With HISS, we obtain for a V_O–2F complex near the Al<sub>2</sub>O<sub>3</sub>/Ga-terminated GaAs(001) interface (0.1 Å into the amorphous Al2O3 from interface 1, the upper cation-terminated (001) face of GaAs against Al2O3) (remark: one site in one model; shallow levels aren't counted) a charge state with the lowest formation energy at every Fermi level in the GaAs gap of 0.00 e.